Computed values

According to PBEsol, Nb5Fe in C2/m has a B_0 of 196 GPa.